Calculated properties

## diamond cubic silicon, Se substitutional neighboring a S substitutional (Se_{Si}–S_{Si}), charge state +1, total spin 1/2, approximate point group C3v
PBEsol on HSE06 geometries results
remark: probably depends on the cell's size; sensitive to the k-mesh
net spin on all the S atoms: 0.02 electrons
net spin on all the Se atoms: 0.02 electrons
net spin on all the Si atoms: 0.96 electrons